Formula & Symmetry & System & Theory & Remark & Result \\
\hline
trigonal Cu$_{2}$GaAlO$_{4}$ & P$\bar{3}$m1 & at the lattice parameters of Cu$_{2}$InAlO$_{4}$ & PBE & - & average nearest-neighbor distance 1.953 Å; mean distance d$_{avg}$ of the 6 nearest atoms from the Ga site 2.068 Å \\
tetragonal Fe$_{4}$Co$_{5}$Ni & P4/mmm & +3% strain along [100], no Poisson relaxation & r2SCAN & - & average nearest-neighbor distance 2.456 Å; min. Co–1NN distance 2.439 Å; maximum distance from Co to its first-shell neighbors 2.913 Å \\
trigonal MnNiSeTe & P3m1 & at the lattice parameters of MnZnSeTe & PBE & doubtful & average nearest-neighbor distance 2.737 Å; mean distance d$_{avg}$ of the 7 nearest atoms from the Ni site 2.779 Å \\
B2 AuZn & Pm-3m & -3.6% biaxial strain in the (001) plane, other dimensions held & PBEsol & - & average nearest-neighbor distance 2.646 Å; min. Zn–1NN distance 2.646 Å; maximum distance from Zn to its first-shell neighbors 2.646 Å \\
AlGa3N2P2 & P3m1 & +2.4% biaxial strain in the (0001) plane, other dimensions held & PBEsol & - & average nearest-neighbor distance 2.073 Å; min. Ga–1NN distance 1.961 Å; maximum distance from Ga to its first-shell neighbors 2.374 Å \\
hexagonal Re$_{2}$Si & P6$_{3}$/mmc & at the lattice parameters of Fe$_{2}$Si & PBEsol & - & average nearest-neighbor distance 2.321 Å; mean first-shell distance ⟨R⟩ for the Re site 2.514 Å \\
monoclinic LuGa$_{2}$AlO$_{6}$ & Cm & (001) biaxial strain, ε$_{∥}$ = +3%, ε$_{⊥}$ = 0 & PBE & - & average nearest-neighbor distance 1.892 Å; min. O–1NN distance 1.770 Å; maximum distance from O to its first-shell neighbors 2.293 Å \\
tetragonal Fe$_{7}$Ni & P4/mmm & +4.5% [110]/[001] shear strain & PBE & - & average nearest-neighbor distance 2.408 Å; min. Fe–1NN distance 2.403 Å; maximum distance from Fe to its first-shell neighbors 2.524 Å \\
trigonal YInGa$_{2}$O$_{6}$ & P$\bar{3}$m1 & at the lattice parameters of ScInGa$_{2}$O$_{6}$ & PBEsol & - & average nearest-neighbor distance 1.968 Å; mean distance d$_{avg}$ of the 6 nearest atoms from the Y site 2.196 Å \\
tetragonal Ga$_{2}$AlN$_{3}$ & I$\bar{4}$m2 & +3% [100]/[001] shear strain & PBEsol & - & average nearest-neighbor distance 1.913 Å; min. N–1NN distance 1.888 Å; maximum distance from N to its first-shell neighbors 1.960 Å \\
cubic magnesium oxide & F$\bar{4}$3m & at the lattice parameters of ZnO & LDA & - & average nearest-neighbor distance 1.950 Å; mean distance d$_{avg}$ of the 4 nearest atoms from the Mg site 1.950 Å \\
monoclinic Ta$_{3}$Nb$_{3}$C$_{4}$N$_{2}$ & Pm & +4.5% strain along [001], no Poisson relaxation & PBE & - & average nearest-neighbor distance 2.149 Å; min. Nb–1NN distance 2.082 Å; maximum distance from Nb to its first-shell neighbors 2.249 Å \\
orthorhombic Ti$_{2}$SnO$_{6}$ & C222 & at the lattice parameters of SnGe$_{2}$O$_{6}$ & PBEsol & - & average nearest-neighbor distance 1.781 Å; mean distance d$_{avg}$ of the 4 nearest atoms from the Ti site 1.765 Å \\
monoclinic Pt$_{3}$NiGe$_{2}$Si$_{2}$ & Pm & +4.5% [010]/[100] shear strain & PBEsol & - & average nearest-neighbor distance 2.402 Å; min. Ge–1NN distance 2.421 Å; maximum distance from Ge to its first-shell neighbors 2.850 Å \\
SnAs$_{2}$Se$_{4}$ & - & ultrathin sheet & rev-vdW-DF2 & - & average nearest-neighbor distance 2.706 Å; thickness t measured between outermost atomic centres 10.36 Å; unit cell dimension a 3.881 Å; mean distance d$_{avg}$ of the 6 nearest atoms from the As site 2.747 Å \\
tetragonal ThGa$_{2}$ & I4$_{1}$/amd & (001) biaxial strain, ε$_{∥}$ = +1.6%, ε$_{⊥}$ = 0 & r2SCAN & - & average nearest-neighbor distance 2.716 Å; min. Th–1NN distance 3.256 Å; maximum distance from Th to its first-shell neighbors 3.301 Å \\
tetragonal V$_{6}$Zn$_{2}$CSe & P4/mmm & at the lattice parameters of Mn$_{6}$Zn$_{2}$CSe & PBEsol & - & average nearest-neighbor distance 2.134 Å; mean first-shell distance ⟨R⟩ for the V site 2.007 Å \\
tetragonal Al$_{2}$Ir & I4/mcm & at the lattice parameters of Al$_{2}$Cu & PBE & - & average nearest-neighbor distance 2.542 Å; mean distance d$_{avg}$ of the 10 nearest atoms from the Ir site 2.561 Å \\
GeBi2S2Te2 & - & sheet, +0.5% biaxial strain in its plane & PBEsol & - & average nearest-neighbor distance 2.853 Å; thickness t measured between outermost atomic centres 10.38 Å; min. Ge–1NN distance 2.783 Å; maximum distance from Ge to its first-shell neighbors 2.783 Å \\
orthorhombic Hf$_{3}$TiO$_{8}$ & Pmm2 & at the lattice parameters of Hf$_{3}$SnO$_{8}$ & PBE & - & average nearest-neighbor distance 2.004 Å; mean distance d$_{avg}$ of the 4 nearest atoms from the Ti site 1.952 Å \\
InSb3Te6 & Cm & +1.8% shear strain between [001] and [010] & r2SCAN+D3(BJ) & - & average nearest-neighbor distance 2.975 Å; min. Sb–1NN distance 2.913 Å; maximum distance from Sb to its first-shell neighbors 3.220 Å \\
CsCl-type SiRu & Pm$\bar{3}$m & at the lattice parameters of AlRu & PBE & - & average nearest-neighbor distance 2.601 Å; mean distance d$_{avg}$ of the 8 nearest atoms from the Si site 2.601 Å \\
C54 titanium disilicide & Fddd & -3% strain along [001], no Poisson relaxation & PBE & - & average nearest-neighbor distance 2.489 Å; min. Si–1NN distance 2.483 Å; maximum distance from Si to its first-shell neighbors 2.792 Å \\
In3AlP4 & I-42m & on the lattice of In3AlSe4 & PBEsol & - & average nearest-neighbor distance 2.660 Å; mean distance d$_{avg}$ of the 2 nearest atoms from the P site 2.552 Å \\